First-principles data

| Crystal | Space group | Theory | Result |
|---|---|---|---|
| V2Ru | I4/mmm | PET-OMat-S (machine-learned potential) | lowest optical phonon at the zone centre (negative if imaginary) 183.3 cm⁻¹ |
| C4H8N10S8 | P-1 | rVV10 | lowest optical phonon at the zone centre (negative if imaginary) 32.93 cm⁻¹ |
| CI$_{2}$OS | P2$_{1}$/c | HSE06+D3(BJ) | lowest optical phonon at the zone centre (negative if imaginary) 23.11 cm⁻¹ |
| MgZnO$_{2}$ | Pmmn | DFT (PBEsol) | lowest optical phonon at the zone centre (negative if imaginary) 132.2 cm⁻¹; mean electronic relative permittivity 4.099; long-wavelength refractive index (mean over directions) 2.025 |